Calculated properties

RPBE//r²SCAN+rVV10 gives the etch step (*Ge)SiHCl2 + HF(g) → *GeH + SiHCl2F(g) (HF breaking the last Si-Ge back bond) on Ge(111), with one H on each top Ge atom (1.25 nm² cell) (remark: not checked against measurements) a pre-reaction adsorption energy (negative = favorable) of -0.02 eV, a reaction energy from separated reactants to separated products of -1.25 eV, a reaction energy from separated reactants to adsorbed products of -1.06 eV and a desorption energy E_des of the volatile product of -0.19 eV. RPBE//r²SCAN+rVV10 predicts that the reaction O-SiCl3* + H2O2 → O-SiCl2(OOH)* + HCl (co-reactant's ligand exchange; following O-H* + SiCl4 → O-SiCl3* + HCl; the grafted Si is bonded to one O of the surface) on α-cristobalite SiO2(101) at a hydroxyl coverage of 4.9 nm⁻² (one OH per silanol Si) (1.63 nm² surface cell) (remark: not checked against measurements) has an adsorption energy prior to reaction (negative values indicate binding) of -0.11 eV, a reaction energy from separated reactants to separated products of 0.14 eV, an energy of reaction ΔE_r at the most favourable site studied (reactants and products both separated) of -0.11 eV, a reaction energy from isolated reactants to adsorbed products (before desorption) of 0.00 eV and a volatile by-product desorption energy of 0.14 eV. RPBE//r²SCAN+rVV10 predicts that the reaction N-AlCl2* + NH2 → N-AlCl(NH2)* + Cl (ligand's substitution by a radical; following N-H* + AlCl3 → N-AlCl2* + HCl; the grafted Al is bonded to one N and two NH2 of the surface) on AlN(10-10), with one NH2 on each top Al and one H on each top N (0.93 nm² cell) (remark: not checked against measurements) has an adsorption energy prior to reaction (negative values indicate binding) of -0.04 eV, a reaction energy from separated reactants to separated products of 0.75 eV, a reaction energy from isolated reactants to adsorbed products (before desorption) of -0.26 eV and a volatile by-product desorption energy of 1.01 eV. HSE06-D3(BJ)//r²SCAN+rVV10 predicts that the reaction O-H* + SiI4 → O-SiI3* + HI (first ligand exchange) on (-111) surface of monoclinic HfO2, hydroxylated with 2.3 terminal and 2.3 bridging OH per nm² (1.31 nm² surface cell) (remark: not checked against measurements; includes a rearrangement of the surface; the reference surface relaxed to a lower form; the surface rearranged as it relaxed) has an adsorption energy prior to reaction (negative values indicate binding) of -1.88 eV. HSE06-D3(BJ)//r²SCAN+rVV10 gives the reaction O-H* + TiCl4 → O-TiCl3* + HCl (first ligand exchange) on hydroxylated hexagonal-phase La2O3 (0001) (OH coverage = 10.0 nm⁻²) (surface cell area 1.20 nm²) (remark: not checked against measurements; other bonds change too) an adsorption energy prior to reaction, negative for binding of -3.96 eV. r²SCAN+rVV10 gives the reaction Sn(NMe2)4 → Sn(NMe2)3* + NMe2* (dissociative adsorption) on bare Si(100) in the buckled-dimer p(2×2) phase (1.18 nm² surface cell) (remark: not checked against measurements) an adsorption energy prior to reaction (negative values indicate binding) of -1.83 eV, a reaction energy ΔE_r with respect to the isolated reactants of -5.24 eV and an E_product − E_separated reactants at the lowest-energy site found of -5.59 eV. r²SCAN+rVV10 predicts that the ligand transfer F* + Si(CH3)3(NMe2) → NMe2* + SiF(CH3)3, which hands NMe2 to a top In atom (originally bonded to 3 O and 3 F) on fluorinated bixbyite In2O3(111) with 3.4 F/nm² (surface unit cell of 1.78 nm²) (remark: not checked against measurements; the reagent may bind far more strongly at the surface's O) has a pre-reaction adsorption energy, negative for a bound state of -1.06 eV. HSE06-D3(BJ)//r²SCAN+rVV10 predicts that the ligand transfer F* + SiHCl(CH3)2 → Cl* + SiHF(CH3)2, which hands Cl to a top Sn atom (originally bonded to 5 O and 1 F) on fluorinated (110)-oriented rutile SnO2 with a surface fluorine concentration of 9.3 atoms nm⁻² (surface unit cell of 1.29 nm²) (remark: not checked against measurements; sensitive to the slab's thickness) has a pre-reaction adsorption energy, negative for a bound state of -0.52 eV, a reaction energy from the separated reactants to the separated products of -0.68 eV, a reaction energy from the separated reactants to the adsorbed products, before desorption of -1.21 eV and a ΔE_des of the gaseous product of 0.53 eV. r²SCAN+rVV10 gives the etch step (*N)2(*NH)SiH + H2O(g) → (*N)2SiH(OH)···*NH2 (H2O adding across the Si-N back bond (to *NH)) on β-Si3N4(0001) with 6.0 × 10¹⁴ Si-H and 6.0 × 10¹⁴ NH cm⁻² (1.50 nm² supercell) (remark: not checked against measurements) a pre-reaction adsorption energy (negative = favorable) of -0.42 eV and a ΔE_rxn from isolated reactants to product of 0.52 eV. r²SCAN+rVV10 gives the reaction O-H* + TiF4 → O-TiF3* + HF (first ligand exchange) on hydroxylated anatase TiO2(001), OH_t density = 4.7 nm⁻² (t = terminal) (surface cell area 1.28 nm²) (remark: not checked against measurements) an adsorption energy prior to reaction, negative for binding of -1.13 eV, a reaction energy from separated reactants to separated products of -0.26 eV, an energy of reaction from isolated reactants to isolated products, at the best site identified of -0.34 eV, a reaction energy from separated reactants to adsorbed products, before desorption of -0.71 eV and an energy of desorption of the gaseous product of 0.45 eV. HSE06-D3(BJ)//r²SCAN+rVV10 gives the reaction O-AlBr2* + H2O → O-AlBr(OH)* + HBr (co-reactant's ligand exchange; following O-H* + AlBr3 → O-AlBr2* + HBr; the grafted Al is bonded to one O and two OH of the surface) on hydroxylated α-Al2O3(0001) surface (15.3 bridging OH nm⁻²) (surface cell area 1.37 nm²) (remark: not checked against measurements) an adsorption energy prior to reaction, negative for binding of -0.75 eV. RPBE//r²SCAN+rVV10 predicts that the reaction GaCl3(g) → GaCl2* + Cl* (dissociative adsorption; GaCl2 goes to the As atom and Cl to the In atom) at two bonded surface atoms (bare In and bare As) on clean InAs(110) (1.57 nm² cell) (remark: not checked against measurements) has an adsorption energy prior to reaction, negative for binding of -1.10 eV and an energy of reaction, from isolated reactants to product of -0.55 eV. RPBE//r²SCAN+rVV10 predicts that the etch step CF4(g) → CF2 (on 1 W) + 2 F (each on 1 W) (CF4 breaking its C-F bond) on clean W(110) surface (surface unit cell of 1.13 nm²) (remark: not checked against measurements) has a pre-reaction adsorption energy, negative for a bound state of 0.14 eV and a reaction energy referenced to the separated reactants of -1.90 eV. rev-vdW-DF2//r²SCAN+rVV10 predicts that the etch step CCl4(g) → CCl3 (near the surface, with no covalent bond to it) + Cl (on 1 Ga) (CCl4 breaking its C-Cl bond) on (110)-oriented GaP with a clean surface (surface unit cell of 1.25 nm²) (remark: not checked against measurements) has a pre-reaction adsorption energy, negative for a bound state of -0.42 eV and a reaction energy referenced to the separated reactants of -0.01 eV. HSE06-D3(BJ)//r²SCAN+rVV10 predicts that the reaction O-AlMe(OiPr)* + H2O → O-Al(OH)(OiPr)* + CH4 (co-reactant's ligand exchange; following O-H* + AlMe2(OiPr) → O-AlMe(OiPr)* + CH4; the grafted Al is bonded to two O and one OH of the surface) on hydroxylated monoclinic ZrO2(001), with 7.5 bridging OH per nm² (1.07 nm² cell) (remark: not checked against measurements) has an adsorption energy prior to reaction (negative values indicate binding) of -0.93 eV, a reaction energy from separated reactants to separated products of -0.91 eV, an energy of reaction ΔE_r at the most favourable site studied (reactants and products both separated) of -1.48 eV, a reaction energy from isolated reactants to adsorbed products (before desorption) of -1.09 eV and a volatile by-product desorption energy of 0.18 eV.